With r²SCAN, we obtain for pyrite-type SiN2 a CBM effective mass of 0.64 m0.
With TASK, we obtain for PbCd2SSe2 (space group Cm) (on the lattice of HgCd2SSe2) a CBM effective mass of 0.62 m0.
With rev-vdW-DF2, we obtain for Hg3Bi2S2Cl8 (space group C2/m) a CBM effective mass of 1.53 m0.
Calculations on PbHfSiO5 (space group C2/c) (-1.5% biaxial strain in the (100) plane) with PBEsol (remark: doubtful) yield a CBM effective mass of 1.40 m0.
With PBEsol, we obtain for the strontium copper sulfide SrCu2S2 (space group I4/mmm) a CBM effective mass of 0.26 m0.
With r²SCAN, we obtain for the lithium uranium oxide LiUO3 (space group R-3c) a CBM effective mass of 1.62 m0.
Calculations on Bi2TeO6 (space group Cmce) (at 9 GPa) with r2SCAN+rVV10 yield a CBM effective mass of 0.50 m0.
With rev-vdW-DF2, we obtain for C18H10Cl2 (space group P-1) (at 4 GPa) (remark: doubtful) a CBM effective mass of 4.21 m0.
With r2SCAN+D3(BJ), we obtain for Zn5HgSiO8 (space group Immm) a CBM effective mass of 0.23 m0.
Calculations on Pb2GeCl6 (space group C2/m) (on the lattice of Pb2GeBr6) with HSE06 yield a CBM effective mass of 0.76 m0.
With LAK, we obtain for Sr3ZrTi2O9 (space group Cmmm) (at 6 GPa) a CBM effective mass of 0.70 m0.
Calculations on ordered CsMg0.5Cd0.5Sb0.75P0.25 (space group Fmm2) (at 1.5 GPa) with PBEsol (remark: doubtful: the gap is so narrow that the bands may be inverted) yield a CBM effective mass of 0.21 m0.
With PBEsol, we obtain for KAg3ZrSe2S2 (space group Cmm2) (+3% biaxial strain in the (001) plane, other dimensions held) a CBM effective mass of 0.28 m0.
With LDA, we obtain for CdB2O4 (space group I4/m) a CBM effective mass of 0.58 m0.
With N12, we obtain for the barium gallium indium oxide BaGa2In2O7 (space group R32) a CBM effective mass of 0.48 m0.
With r2SCAN+D4, we obtain for As2OS2 (space group C2/m) a CBM effective mass of 0.47 m0.
With TASK, we obtain for rhombohedral LaAlO3 (space group R-3c) a CBM effective mass of 0.79 m0.
Calculations on Mg2Cd3S4Se (space group Imm2) (on the lattice of Mg2Zn3S4Se) with PBEsol yield a CBM effective mass of 0.19 m0.
With MVS, we obtain for Ga3Al5PAs7 (space group R3m) (at 1.5 GPa) a CBM effective mass of 0.34 m0.
Calculations on C10H10O2S2 (space group C2/c) (+1.5% biaxial strain in the (010) plane) with rVV10 yield a CBM effective mass of 2.59 m0.
With PBEsol, we obtain for the barium titanium sulfide BaTiS4 (space group C2/c) (+2% biaxial strain in the (100) plane, other dimensions held) a CBM effective mass of 2.52 m0.
With r2SCAN+rVV10, we obtain for KAlO2 (space group Pbca) a CBM effective mass of 0.43 m0.
With MS1, we obtain for the lithium chromium hydride Li3CrH6 (space group C2/m) (remark: doubtful) a CBM effective mass of 1.23 m0.
With PBEsol, we obtain for Mg2TiO4 (space group I-42d) a CBM effective mass of 0.53 m0.